| Formula | Case | Theory | Remark | Result |
|---|---|---|---|---|
| amorphous SiO2 with 4.1 F per nm² | etch step (*O)2SiF2 + FNO(g) → (*O)SiF3 + *ONO (FNO breaking the Si-O back bond), at the Si that starts bonded to F at 1.56, F at 1.58, O at 1.60 and O at 1.61 Å, whose 1.61 Å bond breaks, 1.45 nm² cell | rev-vdW-DF2//r²SCAN+rVV10 | r2SCAN+rVV10 missed its lab check on barriers; a lower path may exist; one patch of a glass that a learned potential made; one site of one small amorphous model; the surface is metastable, as it has a lower form | activation barrier (from the adsorbed state) 0.40 eV; transition-state energy (relative to the separated reactants) 0.11 eV; reverse barrier 0.17 eV; overall barrier (largest rise from any state to a later one) 0.40 eV |
| amorphous InGaZnO4 of low density (4.75 g/cm³) | Ga atom (bonded to 4 O at 1.81 to 1.86 Å), defect-free, quenched sample 5 | r²SCAN with semicore states | such values missed their lab check; a learned potential made the glass | quadrupole coupling C_Q of ⁷¹Ga 16.0 MHz |
| inward migration of atomic nitrogen at the (0001) surface of ruthenium | 10.5 nitrogen adatoms per square nanometer (6 per cell), all left on the surface but the most weakly bound, which moves from its best buried site no deeper than 2.15 Å to its best site 2.15 to 4.3 Å deep | BEEF-vdW + harmonic transition-state theory on rescaled rev-vdW-DF2 geometries and vibrations | not checked against measurements | log10 of the rate constant in s⁻¹ (200 °C) -3.6; log10 of the rate constant in s⁻¹ (300 °C) -0.6; log10 of the rate constant in s⁻¹ (400 °C) 1.4 |